Calculated properties

formula & case & theory & remark & shortest axis of the pseudocubic unit cell [Å] & intermediate edge length of the pseudocubic cell [Å] & longest pseudocubic axis [Å] \\
\hline
P21/c monoclinic phase of ZrO2 with Mg dopants on 6.25% of cation sites and Mo co-dopants on 6.25% & 0 GPa, Zr28Mg2Mo2O64 quasirandom supercell, single configuration & LDA & not checked against measurements & 5.063 & 5.157 & 5.218 \\
P21/c Hf0.5Zr0.5O2 with 6.25% of the cations replaced by Li, charge-balanced by O vacancies at 4.69% site concentration & 0 GPa, Hf15Zr15Li2O61 quasirandom supercell, single configuration & LDA & not checked against measurements & 5.081 & 5.119 & 5.244 \\
non-polar orthorhombic (Pbcn) Hf0.5Zr0.5O2 with C on 3.12% of the anion sites and compensating vacancies on 3.12% of the O sites & 0 GPa, Hf16Zr16C2O60 quasirandom supercell, single configuration & GGA-PBEsol & not checked against measurements & 4.952 & 5.177 & 5.655 \\
Al-doped antipolar orthorhombic Pbca Hf0.5Zr0.5O2 with 12.5% Al on the cation sites and 3.12% charge-compensating O vacancies on the O sites & epitaxially strained to the (111) plane of the polar phase at 0% biaxial strain, in its own lowest-energy orientation, single Hf14Zr14Al4O62 SQS & GGA-PBEsol & not checked against measurements & 4.975 & 5.032 & 5.204 \\
P21/c monoclinic phase of ZrO2 with Ca dopants on 6.25% of cation sites and Ta co-dopants on 12.5% & 0 GPa, Zr26Ta4Ca2O64 quasirandom supercell, single configuration & GGA-PBEsol & not checked against measurements & 5.126 & 5.205 & 5.285 \\
cation–anion co-doped tetragonal Hf0.5Zr0.5O2 (P42/nmc) with Y on 12.5% of cation sites and F on 6.25% of anion sites & 0 GPa, Hf14Zr14Y4O60F4 quasirandom supercell, single configuration & GGA-PBEsol & not checked against measurements; the tetragonal cell has distorted in this method & 5.095 & 5.127 & 5.238 \\
antipolar orthorhombic (Pbca) HfO2 with Al on 6.25% of the cation sites, Gd on 6.25% of the cation sites and compensating vacancies on 3.12% of the O sites & stress-free, one quasi-random Hf28Al2Gd2O62 cell & r²SCAN & not checked against measurements & 5.033 & 5.069 & 5.214 \\
antipolar o-ZrO2 (Pbca) with Sn substituted at 6.25% of the cation sites & epitaxially strained to the (111) plane of the polar phase at 0% biaxial strain, in its own lowest-energy orientation, single Zr30Sn2O64 SQS & r²SCAN & not checked against measurements & 5.052 & 5.099 & 5.277 \\
Ti-doped orthorhombic Pbcn HfO2 with 6.25% of cation sites doped & epitaxially strained to the (001) plane of the polar phase at +2% biaxial strain, in its own lowest-energy orientation, single Hf30Ti2O64 SQS & LDA & not checked against measurements & 5.057 & 5.273 & 5.450 \\
non-polar Pbcn phase of HfO2 with 3.12% of the cations replaced by Mg and 6.25% by Nb & 0 GPa, Hf29Nb2MgO64 quasirandom supercell, single configuration & GGA-PBEsol & not checked against measurements & 4.891 & 5.187 & 5.709 \\